r2SCAN gives a (101)-oriented SrMgAu surface (space group #62) (terminated by SrAu over Sr) an outward displacement of the outermost Au atoms relative to the slab centre of -0.36 Å and an outward displacement of the outermost Sr atoms relative to the slab centre of 0.05 Å. r2SCAN with HSE06 band edges predicts that interstitial H in BiMgVO5 (space group P21/c) (in the growth that favours it most) has a formation energy for EF in the middle of the band gap of 0.44 eV. r2SCAN+rVV10 gives a disordered solid solution of TiSSe (space group #164) an E_mix of 1.7 meV/atom, a ΔH_mix/[x(1 − x)] of 0.010 eV per shared site, a D_calc of 4.23 g/cm³ and an excess volume over the linear Vegard interpolation between end members of 0.7 %. HSE06 gives a substitutional Hf impurity at the Ga site paired with a substitutional S impurity at the O site in β-gallia (remark: Hf_Ga–S_O(+5) may not be converged; the host may rearrange around Hf_Ga–S_O(+5)) a (5+/3+) CTL above the VBM of 0.91 eV and a (5+/3+) CTL below the CBM of 3.28 eV.